Simulation summary

monoclinic Mg₂Ge₃ZnS₆ (P2/m, no. 10), at 9 GPa
functional: DFT-LDA
density of states within about 0.4 eV of the Fermi level: 0.068 states/eV per atom

tetragonal Cr₃Al₄ (I4/mmm, no. 139), -0.8% biaxial strain in the (001) plane
functional: DFT (PBEsol)
energy relative to the unstrained cell: 1.314 meV/atom
mean in-plane stress, positive in tension: -1.926 GPa

elpasolite cesium sodium scandium chloride
functional: hybrid DFT (HSE06)
volume: 30 Å³ per atom

rhombohedral Ru₃AlCo₃ (R3m, no. 160), -1.2% uniaxial strain along [0001]
functional: DFT (PBEsol)
remark: not the ground state
volume: 12 Å³ per atom

trigonal Sb₂Ga₂SSe₅ (P3̄m1, no. 164), -0.5% uniaxial strain along [11-20]
functional: HSE12s
density of states within about 0.2 eV of the Fermi level: 0.100 states/eV per atom

triclinic C₁₆H₁₀ZnN₄O₂ (P1̄, no. 2), at 2 GPa
functional: PBEsol+D3(BJ)
hole mass (harmonic mean over directions): 1.905 m_e

tetragonal Rb₂CrCl₂Br₂ (I4/mmm, no. 139), spins alternating (101) planes
functional: MVS
density of states within about 0.4 eV of the Fermi level: 0.251 states/eV per atom
largest spin moment on one atom: 3.781 μB

tetragonal EuAgAl₃ (I4mm, no. 107)
functional: DFT (PBEsol)
elastic constant C13: 59.30 GPa
elastic constant C33: 108.7 GPa
elastic constant C44: 44.33 GPa
largest spin moment on one atom: 6.684 μB
Poisson's ratio (Hill average): 0.278
longitudinal speed of sound in a polycrystal: 4.693 km/s

rhombohedral CsNa₂Bi (R3̄m, no. 166)
functional: DFT (r2SCAN)
volume: 41 Å³ per atom

trigonal Na₂PtC₆N₆ (P3̄1m, no. 162), +1.5% biaxial strain in the (0001) plane
functional: hybrid DFT (HSE06)
calculated band gap: 7.3 eV

tetragonal UNi₂P₂ (I4/mmm, no. 139)
functional: hybrid DFT (HSE06)
net moment: 0.5 μB per atom

monoclinic Mo₂Re₂S₅TeSe₂ (Pm, no. 6), +1.5% uniaxial strain along [100]
functional: r2SCAN+D3(BJ)
lattice constant a: 5.671 Å
lattice constant b: 3.206 Å
lattice constant c: 12.85 Å
density: 7.181 g/cm³
mean distance to the nearest neighbour: 2.425 Å
shortest distance from Mo to its first shell of neighbours: 2.384 Å

rhombohedral Zr₃TaSe₈ (R3̄m, no. 166)
functional: rVV10
density: 5.844 g/cm³
mean distance to the nearest neighbour: 2.673 Å
lattice constant a: 7.486 Å
lattice constant c: 19.08 Å
mean distance from the Ta site to its 6 nearest neighbours: 2.645 Å

Ba5Sb2OS (P4/mmm)
functional: DFT (PBEsol)
bulk modulus: 39 GPa

hexagonal Mo₃Pt₂ (P6₃/mmc, no. 194)
functional: DFT-LDA
density of states within about 0.2 eV of the Fermi level: 1.310 states/eV per atom

cubic NaYCo₄O₈ (F4̄3m, no. 216), -3% biaxial strain in the (001) plane, other dimensions held
functional: DFT (r2SCAN)
remark: doubtful
hole mass (harmonic mean over directions): 5.386 m_e
energy relative to the unstrained cell: 24.32 meV/atom

rhombohedral NbAu₄ (R3̄m, no. 166)
functional: WC
density of states within about 0.2 eV of the Fermi level: 0.502 states/eV per atom

rhombohedral In₄AlP₄As (R3m, no. 160)
functional: hybrid DFT (HSE06)
calculated band gap: 1.4 eV

Ta3MoSe6Te2 (Pmm2)
functional: r2SCAN+D3(BJ)
energy of formation: -0.7 eV per atom

orthorhombic HfSn₂GeO₈ (Cmmm, no. 65)
functional: DFT (r2SCAN)
energy of formation: -2.3 eV per atom

hexagonal Zr₅Ta (P6̄2m, no. 189)
functional: EAM (force field)
elastic constant C44: 28.85 GPa
Poisson's ratio (Hill average): 0.366
longitudinal speed of sound in a polycrystal: 4.271 km/s
transverse speed of sound in a polycrystal: 1.961 km/s
elastic Debye temperature: 233.6 K

rhombohedral AuScO₂ (R3̄m, no. 166)
functional: mBJ
calculated band gap: 2.4 eV

cubic KLaTi₂O₆ (Fm3̄m, no. 225)
functional: MACE-MPA-0 (machine-learned potential)
volume: 12 Å³ per atom

SiSb4S7 (P-3m1)
functional: r2SCAN+rVV10
volume: 23 Å³ per atom

trigonal SrPt₂O₆ (P3̄1m, no. 162)
functional: PET-OMat-S (machine-learned potential)
volume: 15 Å³ per atom

spinel magnesium cobaltite
functional: PET-OMat-S (machine-learned potential)
shear modulus (Hill average): 70.08 GPa
Young's modulus (Hill average): 186.7 GPa
elastic constant C11: 242.8 GPa
elastic constant C12: 156.1 GPa
elastic constant C44: 96.68 GPa
Poisson's ratio (Hill average): 0.332

tetragonal Sr₂InBi₅ (I4/mmm, no. 139), started as Fmmm
functional: BLYP
volume: 36 Å³ per atom

trigonal TaW₄MoN₆ (P3m1, no. 156)
functional: DFT (r2SCAN)
volume: 12 Å³ per atom

monoclinic Sn₂H₂Cl₄ (P2₁/c, no. 14), at 1.5 GPa
functional: DFT-LDA
remark: doubtful
mean electron mass: 1.25 electron masses

tetragonal Co₄ZnIn₃ (P4/mmm, no. 123)
functional: PET-OMat-S (machine-learned potential)
volume: 14 Å³ per atom

tetragonal Pd₂CuIn (P4/mmm, no. 123), -1% biaxial strain in the (110) plane
functional: TM
density of states within about 0.2 eV of the Fermi level: 0.212 states/eV per atom
mean Fermi velocity: 6.336 10⁵ m/s

rhombohedral Hg₃Mg₄S₃Te₄ (R3m, no. 160)
functional: HLE16
calculated band gap: 0.2 eV